Mg4ZrZn5 in P4/mmm, #123 by r2SCAN+D3(BJ) (remark: doubtful) => electronic DOS in a window of about ±0.2 eV centered on the Fermi energy 0.302 states/eV per atom
Ti4MoN4 in I4/m, #87, (001)-oriented surface, 8.4-Å-thick slab by r2SCAN+SOC (remark: doubtful: it includes the strain energy of another functional's geometry) => surface energy γ 1.75 J m⁻²
Rb2ThSnS4 in P2/m, #10, Sr atom occupying a Rb lattice site (Sr_Rb) (site 2 of 2), 1 out of 8 by r2SCAN+rVV10 => ΔE_sub 0.03 eV
In6P2AsSb3 in Pmm2, Pb substituting for In (site 6 of 6), 1 in 12 by AM05 => calculated E_LUMO − E_HOMO 0.000 eV
wurtzite CdSe in P63mc, (10-10) surface, 14.9 Å film by HSE06@PBE => calculated direct gap E_g,dir 1.772 eV; vs observed: bulk CdSe (hexagonal, P63mc): band gap = 1.74 eV
L12 VPt3, Cr atom occupying a Pt lattice site (Cr_Pt), 1 out of 24 by r2SCAN => lattice parameter a 3.898 Å, average of the 12 shortest interatomic distances from the doping site 2.743 Å, relative variation of the volume per atom -0.032 %
RuAl2 in Fddd by r2SCAN => calculated E_LUMO − E_HOMO 0.167 eV
chalcopyrite zinc tin diarsenide in I-42d, #122, Pt atom occupying a Sn lattice site (Pt_Sn), 1 out of 8 by r2SCAN+rVV10 (remark: doubtful) => ΔE_sub 1.20 eV
6R-tantalum disulphide, Ti atom occupying a Ta lattice site (Ti_Ta) (site 1 of 2), 1 out of 8 by r2SCAN (remark: doubtful: it includes the strain energy of another functional's geometry) => ΔE_sub -1.13 eV
Hf3Zr2CN4 in I4/mmm, #139 by HSE12s => calculated band-gap energy 0.00 eV
YBi5Sc2O12 in P1, #1 by AM05 (remark: doubtful: it includes the strain energy of another functional's geometry) => E_f -2.03 eV/atom
IrAsTe in P21/c, (001) surface, 12.4 Å film by LDA => ionization energy 4.92 eV